| Formula | Case | Functional | Remark | Ratio of free-hole concentration to dopant concentration |
|---|---|---|---|---|
| 2H-stacked WS<sub>2</sub> (P63/mmc) in which phosphorus substitutes for 2.08% of the sulfur atoms (impurity density 7.7×10²⁰ cm⁻³) | bulk layered crystal, periodic array of neutral dopants, at the undoped r2SCAN+rVV10 lattice, no spin-orbit coupling | r2SCAN on r2SCAN+rVV10 geometries | not checked against measurements | 1 |
| B-doped Si<sub>3</sub>Ge (P-4m2, 1.5×10²¹ cm⁻³, 12.5% of Ge sites substituted) | ordered alloy, periodic array of neutral dopants, at the undoped r2SCAN lattice, no spin-orbit coupling | r2SCAN meta-GGA | not checked against measurements | 1 |
| 0.463 at.% Ga-substituted Si (Fd-3m, impurity density 2.3×10²⁰ cm⁻³) | periodic array of neutral dopants, at the undoped r2SCAN lattice, no spin-orbit coupling | r2SCAN meta-GGA | not checked against measurements | 1 |
| 2H-stacked MoS<sub>2</sub> (P63/mmc) in which phosphorus substitutes for 1% of the sulfur atoms (impurity density 3.7×10²⁰ cm⁻³) | bulk layered crystal, periodic array of neutral dopants, at the undoped r2SCAN+rVV10 lattice, no spin-orbit coupling | LAK on r2SCAN+rVV10 geometries | not checked against measurements | 1 |